## orthorhombic CuZnGaS3 [C2221], (1 0 1)-oriented surface
r2SCAN meta-GGA results
ionization potential: 5.58 eV